First-principles data

compound; space group; functional; calculated density [g/cm3]; energy relative to competing phases [meV/atom]; cohesive energy [eV/atom]
Li2LaO2(OH); P21/m; DFT (r2SCAN); 3.99; 41; 4.97